DFT results

According to transition-state theory on optB88-vdW//r²SCAN+rVV10 (no better than guessing on published processes), the initial uptake of (1-ethyl-1,4-cyclohexadiene)(ethylbenzene)ruthenium after the inhibitor butanal (100 Pa; a layer with a one-molecule gap in each cell wherever it stays) on clean TiN(100) vs. a-SiO2 with 4.1 OH/nm² (precursor pressure at the surface 10 Pa) (remark: r2SCAN+rVV10 missed its lab check on sticking probabilities; first steps on ideal surfaces, not a film's selectivity; one patch of a glass that a learned potential made; the limits are for a further step that takes 1 s or no time; the reference surface relaxed to a lower form; the slab has a lower form; this approach missed its lab check on selectivity; uptake on SiO2 is rough; uptake on TiN(100) is rough) has a lower limit of log10 of the uptake rate on TiN(100) over that on SiO2 (250 °C) of -24.0, a lower limit of log10 of the uptake rate on TiN(100) over that on SiO2 (350 °C) of -20.9, a upper limit of log10 of the uptake rate on TiN(100) over that on SiO2 (250 °C) of -19.4 and a upper limit of log10 of the uptake rate on TiN(100) over that on SiO2 (350 °C) of -15.1.

At the RPBE level, S substituting for Si at the Σ5 (310)[001] symmetric tilt grain boundary in fluorite CoSi2 (with 1.12 solute atoms per square nanometre) (remark: not checked against measurements; a lower structure may exist) shows a segregation energy from the same sort of site in bulk CoSi2 (negative if bound) (most stable site) of -1.25 eV.

According to r²SCAN+rVV10//rev-vdW-DF2, the splitting of SiF2N(CH3)2* into N(CH3)2* and SiF2* on the C54-TiSi2(111) surface with silicon as the outermost layer (remark: not checked against measurements) has a reaction energy (each species adsorbed separately) of 0.58 eV.

According to r2SCAN meta-GGA, an O atom (bonded to 3 In and 1 Zn; 3.03 Å from the defect) at an O vacancy (charge +2; the missing O was bonded to 3 In and 1 Ga; nearest metals Ga at 2.1 Å, In at 2.4 Å, In at 2.4 Å, In at 2.6 Å and In at 3.1 Å) in amorphous InGaZnO4 with a low mass density of 5.53 g cm⁻³ (remark: such values missed their lab check; a learned potential made the glass; the sign means little, as η is near 1) has a quadrupole coupling C_Q of ¹⁷O of 1.68 MHz and a field-gradient asymmetry η of 0.91.

According to r²SCAN (VASP), Al on Sc's site at the antiphase boundary on (111) in Al3Sc (Pm-3m) (with a shift of 1/2[1-10]) has a Bader charge of Al (on the site nearest the fault plane) of 0.1 e, a shortest Al-Al distance (on the site nearest the fault plane) of 2.825 Å, a displacement of Al off its site (on the site nearest the fault plane) of 0.19 Å, a Bader charge of Al (far from the fault) of 0.2 e, a shortest Al-Al distance (far from the fault) of 2.840 Å and a displacement of Al off its site (far from the fault) of 0.00 Å.

At the PBE0-D3(BJ)//ωB97X-D3(BJ) level, SiCl2BrI → SiCl2Br + I (gas phase) (remark: not checked against measurements) shows a bond dissociation energy at 0 K of 3.01 eV.

According to PBEsol on r²SCAN geometries, C on Al's site at the intrinsic stacking fault on (111) in AlAs (F-43m) (charge +1) (remark: not checked against measurements) has a segregation energy (on the site nearest the fault plane, negative if bound, from the side of the polar fault on which the guest's energy is lower) of 0.028 eV and a segregation energy (on the lowest site near the fault, negative if bound, from the side of the polar fault on which the guest's energy is lower) of -0.020 eV.

According to r²SCAN+rVV10, N2 adsorbed on Si(100)-(2×1), with one H on each dimer atom (coverage 0.85 per nm², intact) has a net Bader charge on the adsorbate of -0.02 e and a vacuum level shift on adsorption of 0.02 eV.

At the transition-state theory on rev-vdW-DF2//r²SCAN+rVV10 level, the reaction OH* + BuNH2 → C4H10N* + H2O (BuNH2 = butylamine) on amorphous Al2O3 with 7.2 OH per nm² (1.11 nm² cell, gas at 10 Pa) (remark: this method missed its lab check on sticking probabilities; one patch of a glass that a learned potential made; the slab has a lower form) shows a Arrhenius activation energy of the reaction from the adsorbed state (250 °C) of 1.50 eV, a log10 of the rate constant of the reaction from the adsorbed state in s⁻¹ (250 °C) of -1.6, a log10 of the reverse rate constant in s⁻¹ (250 °C) of 9.7 and a log10 of the reaction probability per collision (250 °C) of -6.2.

According to r²SCAN-D4//ωB97X-D3(BJ), the gas-phase ion-pair formation e⁻ + HfCp2(OH)2 → HfCp(OH)2⁺ + Cp⁻ + e⁻ (remark: not checked against measurements) has a thermochemical threshold energy at 0 K of 7.77 eV.

At the r²SCAN with semicore states level, an O atom (bonded to 2 In, 1 Ga and 1 Zn at 2.05 to 2.17 Å) in amorphous In-Ga-Zn-O (In:Ga:Zn = 4:1:1) (undefected host, quenched structure no. 1) (remark: such values missed their lab check; a learned potential made the glass) shows a quadrupole coupling C_Q of ¹⁷O of -2.13 MHz.

According to r²SCAN on r²SCAN+rVV10 geometries, a Zr atom (in C6H18N3Zr; bonded to 3 N, and to 2 O of the surface) of the adsorbed product of the step O-H* + Zr(NMe2)4 → O-Zr(NMe2)3* + HNMe2 on hydroxylated monoclinic ZrO2(-111), with 4.5 bridging OH per nm² (coverage 0.75 per nm²) (remark: the product may have lower forms) has a Bader charge of Zr (ground state) of 2.43 e, a Bader charge of Zr (with the core hole, counting its charge) of 2.38 e and an adsorbate's gain of Bader electrons with the core hole (which overstates the charge transfer) of 0.41.

According to ωB97M-V//PBE0-D3(BJ), gaseous Co(nacnac)3 (nacnac: N,N'-dimethyl-2,4-pentanediiminato) has a ground-state spin multiplicity of 1.

At the r²SCAN-D4//PBE0-D3(BJ) level, gaseous Ti(NMe2)2 shows an energy of the broken-symmetry singlet relative to the triplet of 30.2 kJ/mol.

At the r2SCAN meta-GGA level, As-site H in zincblende gallium monoarsenide (neutral, H relaxed off-center, resembling a vacancy-interstitial pair) (remark: rough, as an atom is too loosely held to be harmonic) shows a stretching force constant between H and Ga (the nearest Ga among the neighbors of H and of its starting site) of 10.8 eV/Å², a stretching force constant between H and Ga (the 2nd to 3rd nearest Ga among the neighbors of H and of its starting site) of 0.0 eV/Å², a stretching force constant between H and Ga (the 4th nearest Ga among the neighbors of H and of its starting site) of -0.6 eV/Å² and a stretching force constant between H and As (the 2 nearest As among the neighbors of H and of its starting site) of 0.7 eV/Å².

According to HSE06 on r²SCAN+rVV10 geometries, wurtzite AlN doped with 33.3% Yb on the cation sites (stress-free, single Al32Yb16N48 special quasirandom structure, lowest-barrier path found without constraints for polarization reversal in 48 formula units) (remark: 4f levels left out) has a calculated band gap (at the transition state) of 3.92 eV.

At the HSE06 on r²SCAN+rVV10 geometries level, an isolated slab with 6 metal-atom layers built from bulk P21/c HfO2 in the (010) orientation (26 Å² surface cell, 1 × (one O swapped for 2 F) on each of the top and bottom faces) (remark: not checked against measurements; the k-mesh can miss a band edge) shows an electron affinity (from the bulk band edge, mean of both faces) of 3.44 eV.

At the r2SCAN meta-GGA level, an O atom (bonded to 3 In and 1 Ga; 2.96 Å from the defect) at interstitial H (charge -1; as a hydroxyl; nearest metals Ga at 2.5 Å, In at 2.5 Å, Ga at 2.6 Å, Ga at 3.0 Å and Ga at 3.0 Å) in amorphous In-Ga-Zn oxide (In:Ga:Zn = 2:3:1) (remark: not checked against measurements; a learned potential made the glass; it may ionize in a larger cell; metals trap two of the electrons, and in HSE06 such forms are almost never as stable as charge +1; without the cell's charged background, about 0.2 eV higher per unit of positive charge; with the core hole its sign may differ) shows an initial-state O 1s binding-energy shift (relative to its element's mean in the defect-free film) of 0.29 eV and an initial-state O 1s binding-energy shift (relative to the same atom without the defect) of -0.02 eV.

According to r2SCAN meta-GGA, an O atom (bonded to 2 In and 2 Zn; 3.03 Å from the defect) at interstitial H (charge +1; as a hydroxyl; nearest metals Ga at 2.4 Å, Zn at 2.5 Å, Zn at 2.6 Å, Zn at 2.8 Å and Ga at 2.9 Å) in amorphous In-Ga-Zn-O (In:Ga:Zn = 1:1:2) (remark: not checked against measurements; a learned potential made the glass; without the cell's charged background, about 0.2 eV higher per unit of positive charge; with the core hole its sign may differ) has an initial-state O 1s binding-energy shift (relative to its element's mean in the defect-free film) of 0.54 eV and an initial-state O 1s binding-energy shift (relative to the same atom without the defect) of 0.09 eV.

According to ωB97X-D3(BJ), the gas-phase ligand exchange Ti(CH3CH(CH3)O)4 + AlH3 → TiH(CH3CH(CH3)O)3 + AlH2(CH3CH(CH3)O) has a Ti-H distance (new bond in the first product) of 1.70 Å, a Ti-H Mayer bond order (new bond in the first product) of 0.95, a Hirshfeld charge on the Ti in the first product of 0.54 e, a Al-O distance (new bond in the second product) of 1.69 Å, a Al-O Mayer bond order (new bond in the second product) of 1.18 and a Hirshfeld charge on the Al in the second product of 0.55 e.

According to HSE06 hybrid DFT, C-site Ca in 4H-carborundum (lattice site of multiplicity 2 and Wyckoff letter b, bonded to 4 Si, bond lengths averaging 1.88 Å) has a distance from the Ca atom to its nearest neighbour, Si (charge +4) of 2.41 Å, a displacement of the Ca atom from the lattice site (charge +4) of 1.09 Å, a distance from the Ca atom to its nearest neighbour, Si (charge +3) of 2.41 Å, a displacement of the Ca atom from the lattice site (charge +3) of 0.99 Å, a distance from the Ca atom to its nearest neighbour, Si (charge +2) of 2.39 Å and a displacement of the Ca atom from the lattice site (charge +2) of 1.00 Å.

According to a mean-field microkinetic model on r²SCAN+rVV10//rev-vdW-DF2 (worse than guessing on published processes), thermal ALD of Mo on Mo(110) using Mo(CH2CHCHCH2)3 and H2O2 (doses: 10 Pa for 2 s then 100 Pa for 10 s, with 5 s purges) (remark: this model missed its lab check; depends on steps whose barriers are unknown; the precursor already loosens a ligand as it lands; the model has no sink for the precursor's carbon, so any that stays limits growth; saturation is unsure, as dense layers rebuild the surface; no growth of Mo, with solid MoO2 favoured; that may be false, as this functional puts deposition too far uphill) has a net Mo growth per cycle (100 °C) of 0.00 atoms/nm², a net Mo growth per cycle (200 °C) of 0.00 atoms/nm², a net Mo growth per cycle (300 °C) of 0.00 atoms/nm² and a net Mo growth per cycle (400 °C) of 0.00 atoms/nm².

At the ωB97M-V//ωB97X-D3(BJ) level, cleavage of free CHFCl2⁺ into CHFCl and Cl with the charge retained on the Cl fragment (remark: not checked against measurements) shows a dissociation energy at 0 K of 5.18 eV.

At the ωB97M-V//ωB97X-D3(BJ) level, the gas-phase ion-pair formation e⁻ + CuH(dmap) → CuH⁻ + dmap⁺ (rearranged) + e⁻ (dmap: 1-dimethylamino-2-propoxo) (remark: not checked against measurements) shows a thermochemical threshold energy at 0 K of 7.11 eV.

At the HSE06 hybrid DFT level, Nb on Mo's site in free-standing monolayer 2H-MoSe2 (remark: such values missed their lab check) shows a transition level above valence band (0/-1) of 0.54 eV, a transition level below conduction band (0/-1) of 1.43 eV and a transition level relative to the vacuum level (0/-1) of -5.18 eV.

According to transition-state theory on optB88-vdW//r²SCAN+rVV10, the reaction [C4H10O3P]H* + MoOCl4 → [C4H10O3P]MoOCl3* + HCl at a full inhibitor layer of butylphosphonic acid (bound by BuPO3H2 → PC4H10O3* + ½ H2; 5.4 per nm²) on bare tungsten(110) (at a gas pressure of 10 Pa, in a 1.48 nm² simulation cell) (remark: not checked against measurements; each molecule is taken to wait as the bound ion; from a constrained structure, not a true saddle; its electronic state is in doubt; the adsorbed precursor is ionized, so this holds only at about one per cell; the final products' energy is unknown; with estimated vibrations) has a log10 of the net rate per site in s⁻¹, ignoring competing reactions (250 °C) of -20.4, a log10 of the net rate per site in s⁻¹, ignoring competing reactions (400 °C) of -13.2 and a log10 of the net rate per site in s⁻¹, ignoring competing reactions (550 °C) of -8.8.

According to r²SCAN+rVV10, one Sr atom on free-standing pristine monolayer GaS (where it lands) (remark: this method missed its lab check) has a distance from the sheet's mid-plane of 4.16 Å.

According to ωB97M-V/SMD//B3LYP-D4 with no outer waters, the aqueous [Au(S2O3)(H2O)]⁻ ion (linear, singlet, ligand bound by 1 S; ligand, in any protonation state: thiosulfate) has a HOMO energy of -8.523 eV, a LUMO energy (may be a diffuse state) of 0.565 eV, a continuum solvation energy of -377.2 kJ/mol and a dipole moment (about the center of mass) of 24.05 D.

At the RPBE level, a single Ru adatom on the Ta(110) surface whose outermost layer is one-quarter Au (remark: not checked against measurements; the added element's arrangement is assumed) shows a hopping diffusion barrier in the easiest direction of 1.221 eV and a barrier for exchange with a surface atom of 0.594 eV.

According to DD-PBE0, F interstitial in amorphous In-Ga-O (In:Ga = 3:1) (site where it relaxes to a fluoride ion in charge state -1, F coordinated to two In atoms at 2.20 and 2.25 Å, EF at the CBM, relative to ½F2) (remark: a learned potential made the glass; not checked against measurements; one site in one model) has a formation energy (charge -1) of -3.28 eV.

At the DFT (PBEsol) level, ZrO2:Nd (Pca2₁, 12.5% cation-site substitution, 3.12% of O sites vacant for charge balance) (cell and ions relaxed to zero stress, single Zr28Nd4O62 SQS cell) (remark: not checked against measurements; the polar phase is strongly distorted) shows a Hill bulk modulus of 191 GPa and a Hill shear modulus of 80 GPa.

According to r2SCAN meta-GGA, an O atom (bonded to 3 In and 1 Zn; 2.54 Å from the defect) at interstitial H (charge -1; as H on metal; nearest metals Zn at 1.8 Å, In at 1.9 Å, Zn at 2.4 Å, In at 3.3 Å and Zn at 3.4 Å) in amorphous In-Ga-Zn-O (In:Ga:Zn = 2:1:2) (remark: such values missed their lab check; a learned potential made the glass; usually not the lowest form at this charge) has a quadrupole coupling C_Q of ¹⁷O of -3.98 MHz and a field-gradient asymmetry η of 0.44.